How well do first-principles methods describe Prussian blue analogue CsMnCr(CN)6?

### Curie temperature
| source | value | notes |
|---|---|---|
| experiment | 90 K | - |
| r2SCAN meta-GGA | 111 K | calculated |